Compound  System  Functional  Remark  Surface stress along the 5.25 Å cell edge (tensile positive) [N/m]  τ⊥ (surface stress normal to the 5.25 Å cell edge, tension positive) [N/m]  Absolute in-plane shear surface stress parallel to the 5.25 Å cell edge [N/m]
a free-standing (110) film of 8 cation layers cut from monoclinic (P21/c) HfO2  with 1 × (O added as a peroxide) on each face per 38 Å² cell  r2SCAN+rVV10  not checked against measurements  -1.35  3.11  2.01